DFT-HSE06 predicts that the hydrogen–sulfur complex (H<sub>i</sub>–S<sub>As</sub>) in zinc-blende GaAs (charge +1, spin 1/2, about C3v symmetry, nucleus: S with 1 H at 1.60 Å and 3 Ga at 2.45 Å, part of the defect and with the most spin) (remark: this charge is never the stable one; the isotropic part lacks core polarization) has a ³³S Fermi contact hyperfine coupling of 85.1 MHz and an anisotropic ³³S hyperfine parameter b (A∥ = a + 2b) of 32.8 MHz.
DFT-HSE06 predicts that S on P's site next to a vacancy of In in zinc-blende InP (F-43m) (charge 0, spin 1, about Cs symmetry, nucleus: S with 3 In at 2.54 to 2.55 Å, part of the defect, 4.33 Å from the atom with the most spin) (remark: the ground state is unsure; the isotropic part lacks core polarization) has a ³³S Fermi contact hyperfine coupling of 0.65 MHz and an anisotropic ³³S hyperfine parameter b (A∥ = a + 2b) of 0.30 MHz.